First-principles data

[DD-r²SCANH with spin-orbit coupling] YTa3O9 in No. 11: excess of the least direct gap over the band gap by DD-r2SCANH = 0.14 eV
[DD-r²SCANH with spin-orbit coupling] Cd5Se4S in P3m1: excess of the least direct gap over the band gap by DD-r2SCANH = 0.00 eV